Relaxed structures from a DFT study of Mn on B's site in BN (F-43m)

They can include metastable forms, forms that only their symmetry keeps from distorting, and reference structures, such as a clean host or a free molecule. Many lattices were held, and may come from another functional. Learned potentials proposed many of the starting structures, and made any amorphous part.

A supercell with the defect (107 B, 1 Mn and 108 N atoms, net moment 4 μB), relaxed in HSE06:
216
Lattice="0 10.8294 0 -10.8294 0 0 0 0 10.8294" pbc="T T T"
B -7.22 0 0
B -9.029 1.805 0
B -5.41 1.805 0
Mn -1.801 1.804 0.002
B -7.219 3.61 0
B -10.806 3.654 0.022
B -9.012 5.427 0.003
B -1.805 5.424 0
B -10.826 7.22 0
B -7.219 7.219 0
B -3.614 7.22 0
B -5.427 9.012 0.003
B -1.805 9.016 0
B -3.633 10.787 0.024
N -9.938 0.907 0.897
N -6.317 0.901 0.903
N -8.123 2.708 0.903
N -4.502 2.703 0.899
N -9.9 4.543 0.909
N -6.317 4.513 0.903
N -2.707 4.526 0.905
N -8.115 6.322 0.904
N -4.517 6.32 0.904
N -0.9 6.322 0.905
N -9.922 8.119 0.904
N -6.325 8.117 0.904
N -2.71 8.118 0.905
N -8.122 9.927 0.903
N -4.54 9.896 0.909
N -0.903 9.914 0.904
N -2.82 0.739 1.066
N -0.793 2.873 1.063
B -9.028 0.001 1.804
B -10.808 1.828 1.847
B -7.22 1.805 1.805
B -3.633 1.781 1.848
B -9.013 3.618 1.812
B -5.411 3.609 1.805
B -10.822 5.431 1.817
B -7.216 5.416 1.807
B -3.613 5.421 1.808
B -9.02 7.221 1.807
B -5.42 7.218 1.808
B -1.805 7.22 1.809
B -10.827 9.018 1.807
B -7.223 9.023 1.807
B -3.617 9.008 1.817
B -5.427 10.821 1.813
B -1.793 3.663 1.858
B -1.82 10.777 1.857
N -8.122 0.902 2.708
N -4.54 0.896 2.738
N -0.903 0.901 2.72
N -9.901 2.714 2.737
N -6.317 2.707 2.708
N -2.708 2.71 2.721
N -8.116 4.516 2.712
N -4.512 4.513 2.708
N -0.9 4.554 2.749
N -9.92 6.324 2.713
N -6.318 6.317 2.709
N -2.71 6.322 2.713
N -8.122 8.122 2.709
N -4.519 8.115 2.714
N -0.9 8.118 2.713
N -9.927 9.927 2.708
N -6.324 9.923 2.712
N -2.71 9.885 2.749
B -9.013 1.808 3.622
B -5.427 1.802 3.622
B -1.805 1.805 3.619
B -10.823 3.622 3.626
B -7.217 3.612 3.611
B -3.613 3.612 3.617
B -9.02 5.418 3.613
B -5.416 5.415 3.61
B -1.803 5.434 3.629
B -10.826 7.222 3.614
B -7.22 7.22 3.611
B -3.614 7.218 3.615
B -9.024 9.024 3.61
B -5.42 9.021 3.613
B -1.807 9.006 3.629
B -10.827 10.828 3.616
B -7.223 10.827 3.611
B -3.617 10.817 3.627
N -9.922 0.901 4.515
N -6.325 0.901 4.518
N -2.71 0.899 4.517
N -8.115 2.709 4.517
N -4.517 2.708 4.516
N -0.9 2.71 4.517
N -9.92 4.518 4.519
N -6.318 4.514 4.512
N -2.71 4.517 4.517
N -8.12 6.318 4.514
N -4.516 6.317 4.513
N -0.9 6.326 4.521
N -9.924 8.122 4.512
N -6.319 8.121 4.514
N -2.71 8.113 4.522
N -8.122 9.925 4.512
N -4.519 9.921 4.519
N -0.9 9.922 4.517
B -10.826 1.805 5.415
B -7.22 1.805 5.415
B -3.614 1.805 5.415
B -9.02 3.612 5.416
B -5.419 3.612 5.414
B -1.805 3.614 5.415
B -10.826 5.419 5.417
B -7.219 5.416 5.415
B -3.613 5.419 5.413
B -9.022 7.22 5.415
B -5.417 7.219 5.415
B -1.805 7.219 5.415
B -10.826 9.02 5.413
B -7.22 9.023 5.415
B -3.614 9.02 5.417
B -9.02 10.827 5.413
B -5.42 10.827 5.416
B -1.805 10.825 5.415
N -8.115 0.901 6.312
N -4.517 0.901 6.314
N -0.9 0.899 6.313
N -9.922 2.709 6.313
N -6.324 2.709 6.313
N -2.71 2.71 6.313
N -8.121 4.514 6.318
N -4.519 4.518 6.311
N -0.9 4.518 6.312
N -9.923 6.317 6.317
N -6.319 6.318 6.316
N -2.709 6.326 6.309
N -8.12 8.121 6.316
N -4.516 8.122 6.317
N -0.9 8.113 6.308
N -9.92 9.921 6.31
N -6.318 9.925 6.318
N -2.71 9.921 6.312
B -9.012 1.802 7.207
B -5.426 1.807 7.208
B -1.805 1.805 7.21
B -10.826 3.612 7.212
B -7.222 3.612 7.218
B -3.616 3.621 7.204
B -9.023 5.415 7.219
B -5.419 5.418 7.217
B -1.806 5.433 7.201
B -10.826 7.218 7.215
B -7.219 7.219 7.219
B -3.613 7.221 7.216
B -9.02 9.021 7.216
B -5.416 9.024 7.219
B -1.803 9.005 7.201
B -10.822 10.818 7.203
B -7.216 10.827 7.218
B -3.613 10.827 7.213
N -9.9 0.896 8.091
N -6.317 0.902 8.122
N -2.707 0.899 8.108
N -8.122 2.708 8.121
N -4.537 2.713 8.094
N -0.902 2.71 8.107
N -9.926 4.513 8.121
N -6.323 4.516 8.118
N -2.709 4.553 8.082
N -8.121 6.317 8.121
N -4.519 6.323 8.117
N -0.9 6.322 8.117
N -9.92 8.115 8.116
N -6.318 8.122 8.121
N -2.71 8.117 8.117
N -8.116 9.923 8.118
N -4.512 9.926 8.121
N -0.9 9.885 8.08
B -5.411 0 9.025
B -10.806 1.783 8.981
B -7.219 1.805 9.024
B -3.631 1.825 8.983
B -9.027 3.61 9.025
B -5.425 3.617 9.018
B -1.815 3.662 8.972
B -10.826 5.422 9.022
B -7.222 5.416 9.023
B -3.616 5.43 9.013
B -9.02 7.218 9.022
B -5.419 7.221 9.022
B -1.805 7.22 9.02
B -10.823 9.008 9.012
B -7.216 9.023 9.023
B -3.613 9.018 9.023
B -9.013 10.822 9.016
B -1.793 10.776 8.971
N -0.794 0.742 9.762
N -2.811 2.866 9.768
N -8.123 0.902 9.926
N -4.502 0.906 9.932
N -9.936 2.703 9.931
N -6.316 2.708 9.926
N -8.122 4.513 9.927
N -4.537 4.54 9.921
N -0.902 4.527 9.924
N -9.922 6.321 9.926
N -6.324 6.322 9.926
N -2.71 6.321 9.924
N -8.115 8.117 9.925
N -4.517 8.118 9.926
N -0.9 8.118 9.924
N -9.901 9.898 9.92
N -6.317 9.926 9.927
N -2.708 9.913 9.925
B -3.631 3.651 10.809
B -5.426 5.426 10.827
B -9.013 9.013 10.827
B -10.808 10.788 10.806

A supercell with the defect (107 B, 1 Mn and 108 N atoms), relaxed in HSE06:
216
Lattice="0 10.8294 0 -10.8294 0 0 0 0 10.8294" pbc="T T T"
B -7.217 0 0
B -3.613 0 0
Mn 0 0 -0.001
B -8.989 1.84 0.018
B -5.415 1.807 0
B -7.207 3.622 0.002
B 0 3.612 0
B -9.022 5.415 0
B -5.415 5.415 0
B -1.807 5.415 0
B -3.622 7.207 0.002
B 0 7.217 0
B -5.415 9.022 0
B -1.84 8.989 0.018
N -6.315 0.904 0.904
N -2.712 0.901 0.902
N -8.094 2.736 0.907
N -4.514 2.71 0.903
N -0.902 2.711 0.902
N -9.925 4.514 0.904
N -6.311 4.518 0.904
N -2.71 4.514 0.904
N -8.119 6.315 0.903
N -4.518 6.311 0.904
N -0.904 6.315 0.904
N -9.928 8.118 0.902
N -6.315 8.119 0.903
N -2.736 8.094 0.908
N -8.118 9.928 0.902
N -4.515 9.925 0.904
N -9.805 1.024 1.024
N -1.024 9.805 1.024
B -8.989 0.018 1.84
B -5.415 0 1.807
B -10.811 1.84 1.84
B -7.207 1.813 1.813
B -3.612 1.806 1.806
B -9.017 3.623 1.813
B -5.413 3.613 1.807
B -1.806 3.612 1.806
B -7.217 5.417 1.807
B -3.613 5.413 1.807
B 0 5.415 1.807
B -9.024 7.217 1.806
B -5.417 7.217 1.807
B -1.813 7.206 1.813
B -7.217 9.024 1.806
B -3.623 9.017 1.813
B -0.018 8.989 1.84
B -1.84 10.811 1.84
N -8.094 0.907 2.736
N -4.514 0.903 2.71
N -0.902 0.901 2.711
N -9.922 2.736 2.736
N -6.311 2.712 2.712
N -2.708 2.708 2.708
N -8.117 4.518 2.712
N -4.512 4.512 2.709
N -0.903 4.514 2.71
N -9.926 6.315 2.71
N -6.317 6.317 2.709
N -2.712 6.311 2.712
N -8.122 8.122 2.708
N -4.518 8.117 2.712
N -0.907 8.094 2.736
N -9.928 9.928 2.712
N -6.315 9.926 2.71
N -2.736 9.922 2.736
B -7.207 0.002 3.622
B 0 0 3.613
B -9.017 1.813 3.623
B -5.413 1.807 3.613
B -1.806 1.806 3.612
B -10.827 3.622 3.622
B -7.216 3.613 3.613
B -3.61 3.61 3.61
B -9.022 5.417 3.613
B -5.415 5.415 3.611
B -1.807 5.413 3.613
B -7.219 7.219 3.61
B -3.613 7.216 3.613
B -0.002 7.207 3.622
B -9.024 9.023 3.612
B -5.417 9.022 3.613
B -1.813 9.017 3.623
B -3.622 10.827 3.622
N -9.925 0.904 4.515
N -6.311 0.904 4.518
N -2.71 0.903 4.514
N -8.117 2.712 4.518
N -4.512 2.709 4.512
N -0.903 2.71 4.514
N -9.925 4.518 4.518
N -6.316 4.514 4.514
N -2.709 4.512 4.512
N -8.12 6.317 4.512
N -4.514 6.316 4.514
N -0.904 6.311 4.518
N -9.926 8.119 4.514
N -6.317 8.12 4.512
N -2.712 8.117 4.518
N -8.119 9.926 4.514
N -4.518 9.925 4.518
N -0.904 9.925 4.515
B -9.022 0 5.415
B -5.415 0 5.415
B -1.807 0 5.415
B -7.217 1.807 5.417
B -3.613 1.807 5.413
B 0 1.807 5.415
B -9.022 3.613 5.417
B -5.415 3.611 5.415
B -1.807 3.613 5.413
B -7.218 5.415 5.415
B -3.611 5.415 5.415
B 0 5.415 5.415
B -9.022 7.217 5.413
B -5.415 7.218 5.415
B -1.807 7.217 5.417
B -7.217 9.022 5.413
B -3.613 9.022 5.417
B 0 9.022 5.415
N -8.119 0.903 6.315
N -4.518 0.904 6.311
N -0.904 0.904 6.315
N -9.926 2.71 6.315
N -6.317 2.709 6.317
N -2.712 2.712 6.311
N -8.12 4.512 6.317
N -4.514 4.514 6.316
N -0.904 4.518 6.311
N -9.925 6.311 6.311
N -6.316 6.316 6.316
N -2.709 6.317 6.317
N -8.117 8.117 6.311
N -4.512 8.12 6.317
N -0.903 8.119 6.315
N -9.925 9.925 6.315
N -6.311 9.925 6.311
N -2.71 9.926 6.315
B -3.622 0.002 7.207
B 0 0 7.217
B -9.024 1.806 7.217
B -5.417 1.807 7.217
B -1.813 1.813 7.206
B -7.219 3.61 7.219
B -3.613 3.613 7.216
B -0.002 3.622 7.207
B -9.022 5.413 7.217
B -5.415 5.415 7.218
B -1.807 5.417 7.217
B -10.827 7.207 7.207
B -7.216 7.216 7.216
B -3.61 7.219 7.219
B -9.017 9.017 7.207
B -5.413 9.022 7.217
B -1.806 9.023 7.217
B -7.207 10.827 7.207
N -9.928 0.902 8.118
N -6.315 0.903 8.119
N -2.736 0.907 8.094
N -8.122 2.708 8.122
N -4.518 2.712 8.117
N -0.907 2.736 8.094
N -9.926 4.514 8.119
N -6.317 4.512 8.12
N -2.712 4.518 8.117
N -8.117 6.311 8.117
N -4.512 6.317 8.12
N -0.903 6.315 8.119
N -9.922 8.094 8.094
N -6.311 8.117 8.117
N -2.708 8.122 8.122
N -8.094 9.922 8.094
N -4.515 9.926 8.119
N -0.902 9.928 8.118
B -5.415 0 9.022
B -1.84 0.018 8.989
B -7.217 1.806 9.024
B -3.623 1.813 9.017
B -0.018 1.84 8.989
B -9.024 3.612 9.024
B -5.417 3.613 9.022
B -1.813 3.623 9.017
B -7.217 5.413 9.022
B -3.613 5.417 9.022
B 0 5.415 9.022
B -9.017 7.206 9.017
B -5.413 7.217 9.022
B -1.806 7.217 9.024
B -10.812 8.989 8.989
B -7.207 9.017 9.017
B -3.612 9.023 9.024
B -8.989 10.811 8.989
N -1.025 1.024 9.805
N -9.805 9.805 9.805
N -8.118 0.902 9.928
N -4.515 0.904 9.925
N -9.928 2.711 9.928
N -6.315 2.71 9.926
N -2.736 2.736 9.922
N -8.119 4.514 9.926
N -4.518 4.518 9.926
N -0.904 4.514 9.925
N -9.925 6.315 9.925
N -6.311 6.311 9.926
N -2.71 6.315 9.926
N -8.094 8.094 9.922
N -4.515 8.119 9.926
N -0.902 8.118 9.928
N -6.315 9.925 9.925
N -2.712 9.928 9.928
B -1.84 1.84 10.811
B -3.622 3.622 10.827
B -7.207 7.207 10.827
B -8.989 8.989 10.811
